When a (010)-oriented film of Al4CoTi (roughly 10 angstroms thick, using the ordered phase's crystallographic axes) is calculated with DFT (PBEsol), the density of states within about 0.2 eV of the Fermi level is 0.674 states/eV per atom. When the point defect Co_Pd in PdBa4P2 in #122 (1/4 substitution) is calculated with DFT-LDA (remark: doubtful: it includes the strain energy of another functional's geometry), the substitution energy is 3.28 eV.